Calculated properties

V_O defect in amorphous In-Ga-Zn oxide, In/Ga/Zn = 2/1/1, Fermi level at the conduction band minimum, against ½O2 by hybrid DFT (HSE06) (remark: a learned potential made the glass; not checked against measurements) -> σ of the defect formation energy E^f over all sampled sites for q = +2 0.71 eV
reaction MoH2Cp2* → MoH2(Cp)* + (Cp)* on Mo(110) precovered with 11.4 H per nm², 1.75 nm² cell by harmonic transition-state theory on rev-vdW-DF2 (remark: this method missed its lab check on clean surfaces' barriers; may be too fast, as any rise to the separated fragments isn't counted) -> log10(reaction probability per collision from the gas) at 300 °C, site blocking by the layer ignored 0.0
4H-SiC (P63mc), In on Si's site, 4H polytype, charge 0, spin 1/2, on the hexagonal site of Si, about C1 symmetry, nucleus: C with 4 Si at 1.89 to 1.90 Å, 2.89 Å from the atom with the most spin by DD-PBE0 on HSE06 geometries -> ¹³C Fermi contact term a 9.11 MHz, ¹³C anisotropic hyperfine parameter b (A∥ = a + 2b) 10.9 MHz, N↑ − N↓ in the atom's Voronoi cell 0.096 electrons
TiO2 in the rutile structure with Hf occupying 1 of the Ti sites in 8 formula units, (110) film at 0% biaxial strain, space group C2/m, the ideal rutile cell's axes a ≤ b by DFT (PBEsol) (remark: the same calculation in r2SCAN+rVV10 missed its lab check; for one orientation of the dopants; r2SCAN+rVV10 missed a lab check of how strain shifts anatase's soft mode; undoped rutile TiO2 comes out much too soft) -> frequency of the a-polarised soft phonon 43 cm^-1, soft-mode frequency along the b axis 43 cm^-1, soft-mode frequency along the c axis 68 cm^-1, fraction of the a-axis ionic permittivity due to the soft mode 0.20, Δε_soft/ε_ion along b 0.20, soft-mode dielectric strength normalised to the sum over all polar phonons (E ∥ c) 0.62
aqueous conversion of [Ru(HO2)(OH)3(H2O)2] (octahedral, triplet, ligand bound by 1 O, protonated at O) to [Ru(HO2)(OH)3(H2O)2] (octahedral, singlet, ligand bound by 1 O, protonated at O), ligand, in any protonation state: peroxide by ωB97M-V/SMD//B3LYP-D4 with no outer waters (remark: not checked against measurements) -> standard free energy change ΔG° at 25 °C 15.5 kJ/mol
a single Cu adatom on Rh(111) under 3% of biaxial tension by r²SCAN+rVV10 (remark: this method missed its lab check on metal adatoms; the slab's magnetism may be an artefact) -> E_ads (vs. isolated atom, negative = bound) -3.451 eV
hexagonal aluminum nitride (AlN) (P63mc), decohesion at a (10-10) layer of phosphorus atoms substituting for nitrogen, wurtzite structure, 1.62 P per nm² or 1 per 4 primitive cells of the plane, neutral cell, cut between atomic planes 1.79 Å apart, with Al and N outermost on both sides by PBEsol on rescaled r²SCAN geometries (remark: not checked against measurements) -> change in rigid work of separation per P atom relative to the pure crystal -1.68 eV, maximum traction under rigid separation (estimated at the r2SCAN peak-traction opening) 39.8 GPa, relative change in peak traction compared with the pure crystal, estimated at the r2SCAN peak opening -5.5 %
adsorbed Mo(C6H6)2(NH3) on β-phase Mo2N(001) with a mixed Mo–N termination by rev-vdW-DF2 (remark: this method missed its lab check) -> ΔE_form (ref. Mo(s), CH4(g), NH3(g), H2(g)) 9.06 eV
Mo_Ta in a-Ta4N, mean over sites by DFT (r2SCAN) (remark: not checked against measurements; a learned potential made the glass) -> energy of substitution with Mo and Ta chemical potentials taken from the bulk elements 0.30 eV
acetylacetone (enol) adsorbed on β-Si3N4(0001) with 6.0 OH and 6.0 NH per nm², coverage 0.67 per nm², intact by r²SCAN+rVV10 (remark: not checked against measurements; the surface is metastable, as it has a lower form) -> electronic adsorption energy ΔE_ads, exothermic negative -0.80 eV
a-In-Ga-O (cation ratio In:Ga = 3:1), O atom (bonded to 3 In and 1 Ga; 2.90 Å from the defect) at interstitial H (charge -1; as a hydroxyl; nearest metals Ga at 2.4 Å, Ga at 2.5 Å, In at 2.7 Å, Ga at 2.8 Å and In at 3.0 Å) by DFT (r2SCAN) (remark: such values missed their lab check; a learned potential made the glass; it may ionize in a larger cell; metals trap two of the electrons, and in HSE06 such forms are almost never as stable as charge +1; includes a lasting rearrangement of the glass; the sign means little, as η is near 1) -> ¹⁷O quadrupole coupling C_Q (eQV_zz/h) -2.20 MHz, quadrupole asymmetry parameter η 0.91
a-In-Ga-O (cation ratio In:Ga = 1:1), Ga atom (bonded to 4 O; 3.57 Å from the defect) at interstitial H (charge +1; as a hydroxyl; nearest metals Ga at 2.5 Å, Ga at 2.7 Å, In at 2.7 Å, In at 2.7 Å and Ga at 2.8 Å) by HSE06 on r²SCAN geometries (remark: such values missed their lab check; a learned potential made the glass) -> ⁷¹Ga quadrupolar coupling constant C_Q 16.0 MHz
cubic copper (Cu) (Fm-3m), Fe solute by RPBE on r²SCAN geometries (remark: the same calculation in r2SCAN missed its lab check on differences between solutes) -> Q_vac (equilibrium, from the most stable site) 1.68 eV
an isolated pair of neutral F and Pb atoms, lowest electronic state found, relative to the separate atoms by scalar-relativistic CCSD(T) (remark: not checked against measurements) -> E_int at R = 0.8 Å 229.7 eV
α-cristobalite SiO2(101) with 4.9 F per nm², etch step (*O)3SiF + F(g) → (*O)2SiF2 + *O• (F• breaking the Si-O back bond, from the Si side), 1.63 nm² cell by rev-vdW-DF2//r²SCAN+rVV10 (remark: r2SCAN+rVV10 missed its lab check on barriers; a barrierless path may exist; semilocal DFT tends to lower or remove radicals' barriers) -> E(TS) − E(adsorbed state) -0.02 eV, transition-state energy relative to the separated reactants -0.56 eV, Eb,rev 0.56 eV, effective activation energy Ea,eff (largest uphill climb from any state to a later one) 0.00 eV
the gas-phase dissociation TiCpF3⁺ → TiCpF2⁺ + F by ωB97M-V//ωB97X-D3(BJ) (remark: not checked against measurements) -> ΔE_diss(0 K) 3.62 eV
underdense amorphous InGaZnO4 of density 4.75 g/cm³, Ga atom (bonded to 4 O; 2.91 Å from the defect) at an O vacancy holding one H (charge -1; as H on metal; the missing O was bonded to 1 In, 2 Ga and 1 Zn; nearest metals Ga at 1.9 Å, Ga at 2.2 Å, In at 2.3 Å, Ga at 2.9 Å and Zn at 3.0 Å) by DFT (r2SCAN) (remark: such values missed their lab check; a learned potential made the glass; metals trap two of the electrons, and in HSE06 such forms are almost never as stable as charge +1) -> ⁷¹Ga quadrupolar coupling constant C_Q -14.3 MHz, quadrupole asymmetry parameter η 0.15
the gas-phase reaction Hf(NMe2) → Hf + NMe2 by a collision-limit estimate on PBE0-D3(BJ) (remark: not checked against measurements; spin-orbit coupling is treated only roughly) -> upper limit of log10 k∞ (k∞ in s⁻¹) at 200 °C -20.6, upper limit of log10 k∞ (k∞ in s⁻¹) at 300 °C -14.1, upper limit of log10 k∞ (k∞ in s⁻¹) at 400 °C -9.6
B2 RhGa (Pm-3m) by r²SCAN + Boltzmann transport with electron-phonon scattering (remark: this method missed its lab check) -> phonon contribution to the electrical resistivity at 295 K 12.0 μΩ-cm, phonon-limited electron mean free path at 295 K, calculated as ρλ divided by the phonon-limited resistivity 11.9 nm
gas-phase reaction SiI3N(C(CH3)(NCH(CH3)2))(CH(CH3)2) → SiI3N(C(CH3)(NCH(CH3)2))(CHCH3) + CH3 by optB88-vdW//PBE0-D3(BJ) (remark: not checked against measurements) -> 298 K enthalpy of reaction 296.5 kJ/mol
reaction Sc(Cp)* + H* → Sc* + CpH* on Al/Sc-terminated Al3Sc(111) by RPBE//rev-vdW-DF2 (remark: this method puts whole depositions too far uphill) -> ΔEr (each adsorbed species calculated separately) 2.41 eV
gas-phase reaction TiCp(OMe)3 + HF → TiCpF(OMe)2 + MeOH by PBE0-D3(BJ) (remark: not checked against measurements; the reactants first form a complex; the barrier from the reactants' complex may be much higher) -> single-step enthalpy of the transition state relative to separated reactants at 298 K -14.3 kJ/mol, entropy change from separated reactants to the transition state of one step (298 K, 1 bar) -166 J/(mol K)
bare Ru(0001) slab, surface Ru atom (bonded to 9 Ru, and to Cl of the adsorbate; level with the adsorbate-free surface's top heavy atom) beside intact adsorbed HCl, coverage 0.99 per nm² by r²SCAN ΔSCF on r²SCAN+rVV10 geometries (remark: at best metastable, as a reacted form is lower) -> Ru 3d5/2 BE (vs. EF, one-point calibration to experiment) 279.72 eV, XPS chemical shift of Ru 3d5/2 from the substrate component -0.28 eV, Ru 3d5/2 CLS in the initial-state approximation, relative to the substrate peak -0.24 eV, core-hole screening contribution to the Ru 3d5/2 BE shift relative to the substrate signal -0.04 eV
H-covered Si(110), reaction SnCl4(g) + H* → SnCl3* + HCl(g) (exchange with a surface group; the two bonds swap partners) at a surface Si atom, 1.25 nm² cell by r²SCAN+rVV10 -> R(Sn-Si) in the transition-state geometry, new bond 2.81 angstrom, R(Cl-H) in the transition-state geometry, new bond 1.72 angstrom, TS bond length of the Sn–Cl bond that is cleaved 2.63 angstrom, TS bond length of the Si–H bond that is cleaved 1.79 angstrom, lower limit of the transition-state imaginary frequency 935 cm^-1
amorphous Ga-Zn oxide (Ga:Zn = 1:2), O atom (bonded to 1 Ga and 3 Zn; 2.89 Å from the defect) at an O vacancy holding one H (charge +1; as H on metal; the missing O was bonded to 4 Zn; nearest metals Zn at 1.8 Å, Zn at 2.0 Å, Zn at 2.5 Å, Zn at 3.0 Å and Ga at 3.0 Å) by HSE06 on r²SCAN geometries (remark: such values missed their lab check; a learned potential made the glass) -> ¹⁷O quadrupole coupling C_Q (eQV_zz/h) 1.99 MHz
one B atom on free-standing monolayer h-BN with a divacancy, at the transition state for passing through by rev-vdW-DF2 on r²SCAN+rVV10 geometries (remark: changing places with one of the sheet's atoms may be far easier) -> total magnetic moment 1 μB
amorphous HfO2 with 6.7 OH per nm², reaction OH* + EtSH → SEt* + H2O (EtSH = ethanethiol), 1.19 nm² cell, gas at 10 Pa by transition-state theory on ωB97M-V//r²SCAN+rVV10 (remark: r2SCAN+rVV10 missed its lab check on sticking probabilities; an approximate top, which may be no true saddle; one patch of a glass that a learned potential made) -> log10 of the site-normalized net reaction rate in s⁻¹ at 150 °C, with competing channels neglected 1.6, log10 of the site-normalized net reaction rate in s⁻¹ at 250 °C, with competing channels neglected 2.0, log10 of the site-normalized net reaction rate in s⁻¹ at 350 °C, with competing channels neglected 2.1, log10 of the site-normalized net reaction rate in s⁻¹ at 450 °C, with competing channels neglected 2.1
3R-molybdenum disulfide (R3m), silicon interstitial, with the pure elements as reservoirs by rev-vdW-DF2 with HSE06 band edges (remark: a lower state may be missing; not checked against measurements) -> formation energy with the Fermi level at midgap 2.83 eV, stable charge state q at midgap EF 2 e
P substituting for Si at the coincidence interface of Si-terminated CoSi2(111) with Ru(0001), one solute atom per 0.86 nm², matched at 7:13 surface cells, rotated by 5.2°, Ru strained by 2% and 2% by DFT (PBEsol) (remark: not checked against measurements; an idealized interface, with no sites tried inside the Ru) -> solute segregation energy to the energetically preferred site from a substitutional site in bulk CoSi2 (negative if bound) -0.40 eV
thin melt-quenched TiN film on fcc Rh(100), layer of 43 atoms per nm², mean of 2 samples, 116 Å² surface cell by r²SCAN + Boltzmann transport (remark: this method missed its lab check; a learned potential made the layer; so thin a layer can crystallize, which makes the result depend on the cell) -> diffusivity of surface scattering, 1 - p (0 if perfectly specular) 0.754, surface-scattering contribution to the resistivity–thickness product per surface, thick-film limit 5.02 μΩ cm nm
antiferrodistortive strontium titanate, substitutional tungsten impurity at the titanium site, charge +2 by DFT (r2SCAN) -> O Bader charge averaged over 6 atoms located 1.9 Å from the center of the defect -1.26 e, Sr Bader charge averaged over 6 atoms located 3.4 Å from the center of the defect 1.64 e, Sr Bader charge averaged over 2 atoms located 3.5 Å from the center of the defect 1.64 e, Bader partial charge q on one titanium atom lying 4.0 Å from the defect center 2.30 e, O Bader charge averaged over 2 atoms located 4.3 Å from the center of the defect -1.29 e, Bader partial charge q on one titanium atom lying 5.5 Å from the defect center 2.30 e
gas-phase dissociative ionization e⁻ + RhMe → Rh⁺ + CH3 + 2 e⁻ by ωB97M-V//ωB97X-D3(BJ) (remark: not checked against measurements; a ground state's spin is unsure; an atom's spin-orbit lowering may be too small) -> 0 K thermochemical limit for the reaction 9.55 eV